Calculated properties

1. monolayer H-terminated Ge(111) (one H per top Ge atom) after adsorbing 0.8 HCl molecules per nm², removal of one surface atom as GeCl(g), 1.25 nm² supercell: r2SCAN+rVV10 (remark: not checked against measurements; a rebuilt layer, which a real surface needn't reach; an upper bound) removal energy of the most easily removed site found, with surface species providing any ligands 5.15 eV
2. diamond(100)-(2×1), with one H on each dimer atom, after replacing 7.9 H per nm² by Cl, removal of one surface atom as CCl2(g), 1.01 nm² supercell: HSE06//r2SCAN+rVV10 (remark: not checked against measurements; an upper bound) removal energy of the most easily removed site found, with surface species providing any ligands 9.38 eV
3. bare ZrO2(001) (monoclinic, rearranged, 8.4 HCl adsorbed per nm²), removal of one surface atom as H2O(g), 1.07 nm² supercell: HSE06//r2SCAN+rVV10 (remark: not checked against measurements; a rebuilt layer, which a real surface needn't reach; an upper bound) removal energy of the most easily removed site found, with surface species providing any ligands 1.25 eV
4. monolayer H-terminated Si(110) (one H per top Si atom) after adsorbing 3.2 HCl molecules per nm², removal of one surface atom as SiHCl2(g), 1.25 nm² supercell: RPBE//r2SCAN+rVV10 (remark: not checked against measurements; a rebuilt layer, which a real surface needn't reach; an upper bound) removal energy of the most easily removed site found, with surface species providing any ligands 2.52 eV
5. initially bare 4H-SiC(11-20) after adsorption of 1.9 I per nm², removal of one surface atom as SiI(g), 1.07 nm² supercell: HSE06//r2SCAN+rVV10 (remark: not checked against measurements; an upper bound) removal energy of the most easily removed site found, with surface species providing any ligands 8.50 eV
6. initially unpassivated silver (111) surface with oxygen adsorbed to an areal density of 3.5 atoms/nm², removal of one surface atom as Ag(g), 0.86 nm² supercell: RPBE//r2SCAN+rVV10 (remark: not checked against measurements; an upper bound) removal energy of the most easily removed site found, with surface species providing any ligands 2.34 eV
7. F-covered GaAs(110) at a coverage of 3.0 F atoms/nm², starting from the clean surface, removal of one surface atom as AsF3(g), 1.35 nm² supercell: rev-vdW-DF2//r2SCAN+rVV10 (remark: not checked against measurements; a rebuilt layer, which a real surface needn't reach; an upper bound) removal energy of the most easily removed site found, with surface species providing any ligands 3.69 eV